Simulation summary

DFT-r2SCAN predicts that Si-site C at the (131) twin boundary in the C54 phase of TiSi₂ (substituting on the most open Si site, one solute atom per 0.73 nm², with a the shortest axis and c the longest) (remark: not checked against measurements; the solute relaxes over 1 Å off that site) has an E_seg vs. substitutional solute in bulk TiSi₂ (E_seg < 0: segregation favored) of -0.36 eV.